Calculated properties

Q: What does ωB97M-V/SMD//B3LYP-D4 with no outer waters give for [Cr(C<sub>2</sub>H<sub>4</sub>NO<sub>2</sub>)<sub>2</sub>(H<sub>2</sub>O)<sub>2</sub>]⁺(aq) (octahedral, quartet, ligand bound by 2 amine N and 2 carboxyl O; ligand, in any protonation state: glycinate)?
A: The Cr–O(carboxyl) Wiberg bond index is 0.47, the Cr–N(amine) Wiberg bond index is 0.37 and the Wiberg bond index between chromium and the aqua ligand is 0.29.

Task: estimate the ωB97M-V/SMD//B3LYP-D4 result for the aqueous Si-Si bond oxidation reaction Si(SiH<sub>3</sub>)(OH)<sub>2</sub>-SiH<sub>3</sub> + H<sub>2</sub>O<sub>2</sub> (cluster model of silicon) (microsolvated by 2 additional H2O, c(etchant) = 1 mol/L, oxidation in multiple steps) (remark: this method missed its lab check).
Answer: gas-phase electronic contribution to the activation free energy at 25 °C 15.0 kJ mol⁻¹, implicit-solvent correction to the activation free energy at 25 °C 15.0 kJ mol⁻¹, zero-point energy contribution to the Gibbs free energy of activation at 25 °C 2.5 kJ mol⁻¹, thermal enthalpy term in the activation free energy at 25 °C -1.6 kJ mol⁻¹ and entropy term (-TΔS) of the free energy barrier at 25 °C 53.7 kJ mol⁻¹

Task: estimate the RPBE//r²SCAN+rVV10 result for the etch step (*N)2(*NH)Si(NH2) + HF(g) + H2O(g) → (*N)(*NH)SiF(NH2) + *NH + H2O(g) (HF breaking the Si-N back bond (to *N), with H2O as the proton's relay) on β-Si3N4(0001) with 6.0 NH2 and 6.0 NH per nm² (1.50 nm² cell) (remark: not checked against measurements; a better way to the gas may need less).
Answer: E<sub>des</sub>(product) 0.23 eV

Task: estimate the DFT-r2SCAN result for platinum dialuminide (space group No. 225) (fluorite-type structure, at 8 GPa hydrostatic pressure, shear on (001) along [110] with other stresses relaxed, stress and strain relative to the pressurized state) (remark: past the first instability in r2SCAN).
Answer: relative change in shear-plane spacing at 30.5% shear strain -13.4 %, relative change in shear-plane spacing at 31.5% shear strain -14.3 % and relative change in shear-plane spacing at 32.4% shear strain -15.7 %

Task: estimate the optB88-vdW//rev-vdW-DF2 result for the reaction Hf(cyclo[CCHCHCHCH])CpCl2* → HfCpCl2* + cyclo[CCHCHCHCH]* on Hf/N-terminated HfN(100) (remark: this method puts whole depositions too far uphill).
Answer: reaction energy at infinite separation of the adsorbed species 0.55 eV

Task: estimate the result of a mean-field microkinetic model on rev-vdW-DF2 (worse than guessing on published processes) for the EBCHDRu–purge–H<sub>2</sub>O–purge sequence for thermal ALD of Ru on a Ru(0001) substrate (doses: 10 Pa for 2 s then 100 Pa for 10 s, with 5 s purges, PhEt: ethylbenzene, chd: 1,3-cyclohexadiene) (remark: this model missed its lab check; the model has no sink for the precursor's carbon, so any that stays limits growth; no growth of Ru, with solid C favoured; that may be false, as this functional puts deposition too far uphill; the cycles swing, perhaps falsely, and their mean is taken).
Answer: net growth per cycle of ruthenium at a deposition temperature of 300 °C 0.15 atoms/nm²

Task: estimate the r²SCAN+rVV10 on r²SCAN geometries result for Ir_i in amorphous Al<sub>2</sub>SiO<sub>5</sub> (charge state +1, averaged over cells) (remark: not checked against measurements; a learned potential made the glass; a saddle is unconfirmed).
Answer: E<sub>m</sub> (10 Å, from lowest-energy site) 2.54 eV

Task: estimate the PBEsol on HSE06 geometries result for Mg incorporated on the Ga sublattice adjacent to Mg incorporated on the Ga sublattice in monoclinic gallia (charge +1, spin 3/2, on the Ga site with 6 O at a mean 2.00 Å and the Ga site with 6 O at a mean 2.00 Å, about C1 symmetry, nucleus: Ga with 4 O at 1.80 to 1.91 Å, 1.91 Å from the atom with the most spin).
Answer: ⁶⁹Ga quadrupole coupling constant 22.6 MHz and Voronoi atomic spin population ρ -0.003 electrons

Task: estimate the HSE06 ΔSCF on r²SCAN+rVV10 geometries result for a C atom (bonded to O and 2 C; one of 2 alike) of intact adsorbed acetylacetone (enol) on bare zinc-blende ZnS(110) (coverage 0.82 × 10¹⁴ cm⁻²) (remark: not checked against measurements; less sure, as electrons probably drifted into a level that the hole pulls down).
Answer: C 1s XPS chemical shift vs. C bonded to O and 2 C in gaseous acetylacetone, C–O 1.25 Å, C–C 1.43–1.50 Å 0.17 eV

Q: What does HISS give for O at an interstitial site near the interface between (11-20)-oriented 4H-SiC and its SiO<sub>2</sub> overlayer (0.4 Å into the amorphous SiO2 from interface 2, bonded to 1 C + 2 Si at charge 0, bonded to 2 Si at charge -2, Fermi level at the VBM of 4H-SiC, against O2 molecules) (remark: one site in one model; not checked against measurements)?
A: The E<sub>form</sub>(q = 0) is 0.63 eV.

Q: What does HISS + one-dimensional multiphonon theory with HSE06 coupling give for the Na interstitial adjacent to Hf incorporated on the Si sublattice in α-quartz silicon dioxide (net spin moment: 0 μB for charge +1, 1 μB for charge 0) (remark: one charge is never the lowest (negative U); the carrier changes its orbital on the way; from an extrapolated curve; near or past the s-wave limit, so it only shows fast capture; such values missed their lab check badly, and real capture can be far faster)?
A: The σ<sub>n</sub> (direct multiphonon, 300 K, q = +1) is 2.5e-12 cm².

Q: What does HSE06 (partly with r²SCAN force constants) + T-matrix and Boltzmann transport give for Mn incorporated on the Zn sublattice in indium gallium zinc oxide (space group No. 160) (ordered structure, charge state +1, 4 unpaired electrons, phonon-carrier scattering neglected, defect concentration 1×10²⁰ cm⁻³, directionally averaged) (remark: the same calculation in r2SCAN missed its lab check on dopants that give free carriers; the defect's scattering is probably a little low; leaves out scattering by the defect's spin or reorientation; the real, disordered material conducts heat much less well)?
A: The phonon thermal conductivity at room temperature with defect-induced force-constant changes but no mass difference is 22.2 W/m·K.

Task: estimate the G0W0@ωB97X-D3(BJ)//ωB97X-D3(BJ) result for gaseous HfCl2(NH3) (name: amminedichlorohafnium) (remark: not checked against measurements; spin-contaminated).
Answer: ionization energy of occupied level 7, counted from the highest, degenerate levels grouped 18.5 eV, ionization energy of occupied level 8, counted from the highest, degenerate levels grouped 24.0 eV and ionization energy of occupied level 9, counted from the highest, degenerate levels grouped 29.5 eV

Q: What does DFT-HSE06 give for Cr on Si's site in zinc-blende SiGe (space group F-43m) (an ordered alloy, charge -1, spin 3/2, about C3v symmetry, nucleus: Si with 4 Ge at 2.37 to 2.41 Å, 3.87 Å from the atom with the most spin, mean of 3 alike) (remark: may be spin-contaminated; the isotropic part lacks core polarization)?
A: The isotropic part of the ²⁹Si hyperfine tensor is -3.70 MHz and the axial spin-dipolar term b of the ²⁹Si A-tensor (A∥ = a<sub>iso</sub> + 2b) is 0.31 MHz.

Q: What does DFT-r2SCAN give for Be diffusing by the vacancy mechanism in zirconium diboride (space group No. 191) (Zr sublattice, paired with V_Zr, rich limits at the elemental references or the onset of spontaneous vacancy formation, other compounds not considered) (remark: this method missed its lab check; may not be converged with the cell's size; an upper bound; diffusion in real samples may be far faster)?
A: The activation energy for diffusion including vacancy formation in the zirconium-rich limit is 9.51 eV and the activation energy for diffusion including vacancy formation in the boron-rich limit is 6.31 eV.

Task: estimate the HSE06 on r²SCAN+rVV10 geometries result for polar orthorhombic (Pca21) ZrO<sub>2</sub> with C on 1.56% of the anion sites and compensating vacancies on 1.56% of the O sites (shift-across path via Pbcm (O crosses the cation planes), homogeneous reversal, Zr<sub>32</sub>CO<sub>62</sub> cell, zero stress).
Answer: calculated band gap (at the transition state) 2.59 eV

Q: What does DD-r²SCAN + one-dimensional multiphonon theory with HSE06 coupling give for a Si vacancy adjacent to Cl incorporated on the C sublattice in 4H-silicon carbide (hk pair with h on the C sublattice and k on the Si sublattice, net magnetic moment 2 μB when the charge is +1 and 1 μB when it is 0) (remark: the spin is unsure; from an extrapolated curve; other routes probably dominate; such values missed their lab check badly, and real capture can be far faster)?
A: The σ<sub>n</sub> (direct multiphonon, 300 K, q = +1) is 3.2e-24 cm² and the direct NMP hole capture cross section, 300 K, charge state 0 is 3.1e-23 cm².

Q: What does HSE06 (relaxed in HSE06) give for Cl at an interstitial site in amorphous In-Ga-Zn oxide (In:Ga:Zn = 4:1:1 at. ratio) (site-averaged) (remark: a learned potential made the glass; not checked against measurements; a lower hop is often missed; one hop doesn't show how mobile it is)?
A: The minimum hopping barrier E<sub>b</sub> of Cl in charge state -1 is 1.65 eV.

Task: estimate the r²SCAN+rVV10 result for the reaction Hf* + 4 F* + HNMe2(g) → Hf vacancy + HfF3(NMe2)(g) + HF(g) at a top Hf atom (originally bonded to 6 F) on amorphous HfOF<sub>2</sub> (lateral cell area of 1.39 nm²) (remark: this method missed its lab check on which materials etch; one site of one small amorphous model).
Answer: energy of the overall reaction per atom removed 4.05 eV

Task: estimate the r²SCAN on HSE06 geometries result for the Cr interstitial adjacent to Au at a substitutional site in diamond cubic silicon (charge +1, spin 1, about C3v symmetry, nucleus: Si with 4 Si at 2.35 to 2.36 Å, 8.21 Å from the atom with the most spin, mean of 3 alike) (remark: may be spin-contaminated; the isotropic part lacks core polarization).
Answer: isotropic part of the ²⁹Si hyperfine tensor 7.60 MHz and axial spin-dipolar term b of the ²⁹Si A-tensor (A∥ = a<sub>iso</sub> + 2b) 2.07 MHz

Task: estimate the B3LYP-D4/C-PCM result for the second transition state in the aqueous cleavage of the Si-N bond of Si(NH2)F2-NHSiH3 (a cluster model of silicon nitride) by two HF (3 further explicit waters, etchant at 1 mol/L, its parts already together, associative path; at this point: Si-F forms and H transfer).
Answer: Si-N bond distance (bond to the leaving group) 1.731 Å, magnitude of the imaginary vibrational frequency 124 1/cm, Si···F distance for the bond being formed 2.446 Å and angle between the forming bond and the leaving-group bond 86 degrees

Task: estimate the HSE06//r²SCAN+rVV10 result for the reaction HF(g) → HF(surface, split or whole) on initially bare α-MoO<sub>3</sub>(010) slab carrying 10.8 adsorbed HF per nm² (lateral cell area of 1.29 nm²) (remark: not checked against measurements; a rebuilt layer, which a real surface needn't reach; the slab may be too thin).
Answer: mean energy of reaction for building up this coverage from zero -0.40 eV and mean ΔE<sub>rxn</sub> from 7.0 nm⁻² up to this coverage -0.34 eV

Q: What does HSE06 on r²SCAN geometries give for an O atom (bonded to 3 Ga; 3.64 Å from the defect) at interstitial H (charge -1; as a hydroxyl; nearest metals Zn at 2.5 Å, Ga at 2.5 Å, Zn at 2.5 Å, Ga at 2.6 Å and Ga at 3.0 Å) in amorphous gallium zinc oxide with an atomic Ga:Zn ratio of 1:1 (remark: such values missed their lab check; a learned potential made the glass; metals trap two of the electrons; includes a lasting rearrangement of the glass)?
A: The ¹⁷O quadrupolar coupling constant C_Q is 5.51 MHz.

Task: estimate the PBEsol ΔSCF on r²SCAN+rVV10 geometries result for an O atom (bonded to C; O-C 1.14 Å) of intact adsorbed Mo(CO)6 on clean (0001) surface of hexagonal La<sub>2</sub>O<sub>3</sub> (coverage 0.83 × 10¹⁴ cm⁻²) (remark: not checked against measurements; a bond of the surface opens; a little less sure, as it converged slowly).
Answer: core-level O 1s binding-energy shift relative to O bonded to C in gaseous hexacarbonylmolybdenum -1.80 eV